Simulation summary

| Compound | Space group | System | Theory | Result |
|---|---|---|---|---|
| InSc2N3 | Immm | (001) surface plane, 9.6 Å film | DFT-PBEsol | ⟨dNN⟩ 2.135 Å; slab thickness between the outermost nuclei 8.037 Å; minimum distance between any two atoms 2.105 Å |
| CrWNb2N2 | P4mm | (110) surface plane, 8.7 Å film | PET-OMat-S (machine-learned potential) | γ_surf 1.81 J/m^2 |